DFT results

- SiO2(101) (α-cristobalite, 4.9 single silanols/nm²), band of the torsion of OH bonded to Hf (one mode per cell) at the reacting site after the step Hf-O-H* + SiMe3(NMe2) → Hf-O-SiMe3* + HNMe2 (earlier: HfCl4 binds at O-H and loses Cl as HCl, then H2O replaces the grafted group's Cl with OH, releasing HCl (three times)), A_cell = 1.6 nm²: r²SCAN+rVV10 (remark: such values missed their lab check in r2SCAN+rVV10; the product may have lower forms; less sure, as it couples to atoms that were held) vibrational frequency in the harmonic approximation 457 cm⁻¹, harmonic frequency ω of the deuterated analog (D for H) 350 cm⁻¹
- H-terminated Si(100)-(2×1) (one H per dimer atom), band of the Si-H stretch of SiH bonded to three Si (one mode per cell) at the reacting site before the step Si-H* + SiPh(OMe)3 → Si-SiPh(OMe)2* + MeOH, A_cell = 1.2 nm²: rev-vdW-DF2 vibrational frequency in the harmonic approximation 2081 cm⁻¹
- β-silicon carbide, hydrogen–oxygen complex (H_i–O_C), 3C polytype, charge +1, C2v symmetry, local vibrational mode: the highest of 3: PBEsol at r²SCAN's lattice vibrational wavenumber in the harmonic approximation using a cell with 90 sites and a single k point 1909 cm⁻¹
- a-InGaZnO4 surface at a coverage of 6.9 OH/nm², band of the wag of SiH2 bonded to two O (mixed with the antisymmetric Si-O stretch of O bonded to Ga and Si; one mode per cell) at the reacting site after the step O-H* + O-SiH2(NHtBu)* → (O)2SiH2* + tBuNH2 (earlier: SiH2(NHtBu)2 binds at O-H and loses NHtBu as tBuNH2), A_cell = 1.2 nm²: r²SCAN+rVV10 (remark: such values missed their lab check in r2SCAN+rVV10; one small patch, and a learned potential made the glass; the product may have lower forms) vibrational frequency in the harmonic approximation 938 cm⁻¹